DFT results

Crystal	System	Functional	Remark	Result
substitutional Cl on the Si site at the Si-terminated NiSi₂(111)/Ta-terminated WC-type TaN(0001) coincidence interface	on the most strongly compressed Si site, 0.88 nm²/solute, 7:12 matched surface cells, rotated 10.9°, TaN strained by -1%/-1%	r²SCAN	not checked against measurements; an idealized interface, with no sites tried inside the TaN; the solute relaxes over 1 Å off that site	E_seg relative to a substitutional site in bulk NiSi₂ (negative if bound) -0.54 eV
Cu substituting for Ni at the Σ5 (210)[001] symmetric tilt grain boundary in fluorite NiSi2	one solute atom per 1.30 nm²	RPBE	not checked against measurements	minimum segregation energy over all sites, relative to a substitutional site in bulk NiSi₂ (negative if bound) -1.03 eV
Al atom occupying an interfacial Si site in the NiSi₂(111)/3C-SiC(111) coincidence structure (both slabs Si-terminated)	A = 1.13 nm² per solute, coincidence lattice of 9:13 surface meshes, azimuthal rotation 13.9°, SiC strained by 2.9% and 2.9%	r²SCAN	not checked against measurements; an idealized interface, with no sites tried inside the SiC	minimum segregation energy over all sites, relative to a substitutional site in bulk NiSi₂ (negative if bound) 0.21 eV